S at the Σ5 (001) twist grain boundary in fcc Cu, one solute atom per 0.64 nm² / PBEsol (remark: the same calculation in r2SCAN missed its lab check) / segregation energy from a substitutional site in bulk Cu (negative if bound) (most stable site): -0.64 eV